DFT results

DFT (LDA) predicts that Pb4SSe3 (space group C2/m) has a min. optical phonon freq. at Γ (imag. as negative) of 39.31 cm-1.
DFT-PBEsol predicts that CoNbP (space group P6̄2m, no. 189) has a min. optical phonon freq. at Γ (imag. as negative) of 163.0 cm-1.
DFT-PBEsol predicts that Ag₂Al₂Co (space group R3m, no. 160) has a min. optical phonon freq. at Γ (imag. as negative) of 51.86 cm-1.
DFT-PBEsol predicts that Cd₄S₄TeZn (space group I4̄m2, no. 119) has a min. optical phonon freq. at Γ (imag. as negative) of 28.27 cm-1.
SevenNet-l3i5 (machine-learned potential) gives InMgSr₃ (space group Cmcm, no. 63) a min. optical phonon freq. at Γ (imag. as negative) of 29.43 cm-1.
DFT-PBEsol predicts that Al₄Ir₂NiRu (space group P4mm, no. 99) has a min. optical phonon freq. at Γ (imag. as negative) of 86.54 cm-1.
PET-OMat-S (machine-learned potential) gives Mn2Co3Ge (space group P-3m1) a min. optical phonon freq. at Γ (imag. as negative) of 100.1 cm-1.
PET-OMat-S (machine-learned potential) predicts that LaAuZn2Ge (space group I4mm) has a min. optical phonon freq. at Γ (imag. as negative) of 60.92 cm-1.